r2SCAN+D3(BJ) run on trigonal ordered HfSe1.4Te0.6 (P3m1) finished: cell length a = 3.805 Å, length of lattice vector c = 32.02 Å
r²SCAN run on AuPS2, neutral sulfur-on-phosphorus antisite in a sheet, 32-atom supercell, referenced to the pure elements finished: E_f = 2.21 eV